| Compound | Symmetry | Method | Remark | Magnetization M [μ_B/atom] |
|---|---|---|---|---|
| ZnCo3Fe7GeO16 | #8 | r2SCAN+U | - | 1.11 |
| ZrRuP2 | #8 | r2SCAN+rVV10 | - | 0.00 |
| Cu5TeS4 | #119 | r2SCAN+rVV10 | - | 0.00 |
| HfTi2Ni9 | #194 | DFT-r2SCAN | - | 0.00 |
| LaBi3O6 | #2 | r2SCAN+rVV10 | - | 0.00 |
| Fe3Ir3Ga2B | Fmm2 | r2SCAN+rVV10 | - | 0.95 |
| Ni3Pd4Cu | #99 | DFT-r2SCAN | the magnetic order is undecided | 0.41 |
| ZrO2 | #60 | r2SCAN+U | - | 0.00 |
| Cu2P2O7 | #15 | r2SCAN+rVV10 | - | 0.00 |
| Ba2NiAs2 | Immm | DFT-r2SCAN | - | 0.00 |
| Cr2Co4P3 | P-6 | DFT-r2SCAN | the magnetic order is undecided | 0.00 |
| B5C2 | Pnma | DFT-r2SCAN | - | 0.00 |